## ordered Si0.5Ge2.5N4 (Cc), S(N) (site 6 of 8), 1 of 16 replaced
MACE-MPA-0 (machine-learned potential) results
substitution energy: 1.0 eV